First-principles data

| Compound | Method | Distance to the nearest Ag atom (at the easiest hop's saddle) [Å] | Height above the clean surface's outermost atom (at the easiest hop's saddle) [Å] | Bader charge (at the easiest hop's saddle) [e] | Magnitude of its Hirshfeld spin moment (at the easiest hop's saddle) [μB] |
|---|---|---|---|---|---|
| lone Ru adatom on 1.5% biaxially compressed Ag(111) | r²SCAN+rVV10 | 2.63 | 2.01 | 0.16 | 2.81 |